(0 0 1) Sc2TiO5 surface (Cmcm), 5.0 Å film
functional: HSE03
remark: doubtful: it includes the strain energy of another functional's geometry
surface energy per unit area: 1.46 J m⁻²